Simulation summary

CsK2TlCl4 [P2/m, monoclinic]; r2SCAN; electron effective mass: 0.72 m_e
LiAgPb2S3 [Cm, monoclinic], lattice fixed to that of NaLiPb2S3; PBEsol; electron effective mass: 0.37 m_e
InSH [Pm], +2% uniaxial strain along [001], other dimensions held; r2SCAN+D3(BJ); electron effective mass: 0.32 m_e
Ca4ZnS5 [R-3m, rhombohedral]; r2SCAN; electron effective mass: 0.49 m_e